When Mg1 Ru4 Ti3 in No. 166 ((0001) biaxial strain, ε = +1%) is calculated with DFT-HSE06, the calculated band gap is 0.00 eV.

When SrEuPd2As2 in Imm2 is calculated with HISS, the calculated band gap is 0.00 eV.

We ran DFT-r2SCAN on Ba2AgMg4Al3 in P-4m2 and found that its calculated band gap is 0.00 eV.

We ran HSEsol on Au1 Mg1 Sb1 in No. 216 (+2% biaxial strain in (001), no Poisson relaxation) and found that its calculated band gap is 0.00 eV.

When Cd1 O6 Pb3 Zn2 in No. 35 is calculated with GW (G0W0 from r²SCAN), the calculated band gap is 1.59 eV.

We ran EV93 on V3Mo2Cr4 in P-3m1 (+1.5% shear strain between [1-100] and [11-20]) and found that its calculated band gap is 0.00 eV.

We ran rVV10 on C34H16 in No. 14 ((001) biaxial strain, ε = -1.5%) and found that its calculated band gap is 1.30 eV.

When Mg1 O4 Ti2 in No. 227 ((111) biaxial strain, ε = -1.2%) is calculated with SOGGA, the calculated band gap is 0.00 eV.